Q: What does r2SCAN+rVV10 give for a restructured amorphous Si₃N₄ surface with F and NH, at a HF coverage of 0.9 nm⁻² (surface area of 1.16 nm² per cell) (remark: a rebuilt layer, which a real surface needn't reach; from a provisional projection; one patch of a glass that a learned potential made)?
A: The mean ICOHP in the starting surface of the nitrogen–silicon back bonds that remain intact, surface N subsequently bonded to 1 added H is -7.90 eV and the avg. ICOHP (N–Si back bonds, intact), after modification, surface N bound to 1 added H is -8.32 eV.